Computed values

Within HSE06 at r²SCAN's lattice, the hydrogen-hydrogen pair (H_i–H_i) in A-lanthanum oxide (charge 0, C2h symmetry, local vibrational mode: the 2nd highest of 4, mainly a rattling of the whole H2 molecule) is found to have a harmonic vibrational wavenumber of 793 cm^-1.